{"compound": "GePtTe(010) surface", "space_group": "No. 29", "system": "12.6 Å film", "method": "r²SCAN", "ionization energy [eV]": 5.11}
{"compound": "indium aluminum nitride (InAl₂N₃)", "space_group": "No. 9", "system": "(010) face, 14.6 Å film", "method": "r2SCAN+D3(BJ)", "ionization energy [eV]": 5.34}
{"compound": "hafnium titanium selenide (Hf₃TiSe₈)", "space_group": "No. 166", "system": "two-dimensional (2D) nanosheet, 1 layer", "method": "HSE06+D3", "ionization energy [eV]": 5.93}
{"compound": "magnesium hexafluorostannate (MgSnF₆)", "space_group": "No. 148", "system": "(11-20) face, 8.0 Å film", "method": "r²SCAN", "ionization energy [eV]": 9.93}